Simulation summary

[GGA-PBEsol] Pt₅W [R32], neutral Pt vacancy defect (next to 10 Pt and 2 W), W-rich limit, 24-atom supercell: formation energy E_f = 1.14 eV
[HSE] 2H-AgNiO2 [P63/mmc], neutral O vacancy, 32-atom cell: total magnetization of the cell = 8 Bohr magnetons